DFT results

| formula | symmetry | case | functional | remark | result |
|---|---|---|---|---|---|
| amorphous InGaZnO4 of low density (5.24 g/cm³) | - | Zn atom (bonded to 4 O at 1.87 to 2.10 Å), defect-free, quenched sample 6 | HSE06 on r2SCAN geometries | such values missed their lab check; a learned potential made the glass; the sign means little, as η is near 1 | quadrupole coupling C_Q of ⁶⁷Zn -31.2 MHz |
| V3B4 | Immm | - | RPBE | not checked against measurements | Fermi surface area summed over both spins 32.6 Å⁻²; mean Fermi velocity 4.34 ×10⁵ m/s; density of states at the Fermi level 0.430 states/(eV atom) |
| Zr_W in a-W2N | - | mean across local environments, one per site | RPBE on r2SCAN geometries | not checked against measurements; a learned potential made the glass; some hops end in hardly any well; some hops differ from the host atom's; sites were chosen for an easy hop of the host's atom | activation energy of the vacancy hop relative to W's own (barrier difference less binding) -1.57 eV |
| Mo-doped Σ5 (310)[001] symmetric tilt grain boundary in fcc Cu | - | occupying Cu lattice sites, 2.47 solutes per nm² | r2SCAN | - | shortest Mo-Cu distance 2.64 Å; Bader charge of the Mo solute 0.68 e; expansion normal to the boundary, relative to the clean one 0.05 Å |
| Zn at a Σ = 13 (510)[001] symmetric tilt GB in body-centred cubic Mo | - | one solute per 0.76 nm² of boundary area | r2SCAN | this method missed its lab check | segregation energy from a substitutional site in bulk Mo (negative if bound) (most stable site) -0.65 eV |
| electron-induced loss of a singly charged fluorine cation from gas-phase CF3SH leaving neutral CF2SH and 2 free electrons | - | parent molecule: trifluoromethanethiol | ωB97M-V//ωB97X-D3(BJ) | not checked against measurements | thermochemical threshold energy at 0 K 22.65 eV |
| pair of neutral Li and Ga atoms in vacuum | - | most stable electronic state found, E = 0 for the dissociated atoms | scalar-relativistic CCSD(T) | not checked against measurements | interaction energy (0.07 Å apart) 11313.2 eV; interaction energy (0.1 Å apart) 6624.6 eV; interaction energy (0.125 Å apart) 4620.6 eV; interaction energy (0.15 Å apart) 3365.5 eV; interaction energy (0.2 Å apart) 1923.3 eV; interaction energy (0.25 Å apart) 1180.0 eV |
| amorphous ZrO2/amorphous Al2O3 heterostructure | - | Zr atom (bonded to 1 H at 1.89 Å and 6 O at 2.08 to 2.33 Å; bonded to the added H; 1.6 Å into the amorphous ZrO2 from the interface) at interstitial H (charge -1; 0.3 Å into the amorphous ZrO2 from the interface) in a stack | HSE06 ΔSCF | atoms' shifts narrowly missed their lab check; one small model of the interface | core-level Zr 3d binding-energy shift (relative to the mean line inside the amorphous ZrO2 without the defect) -0.53 eV |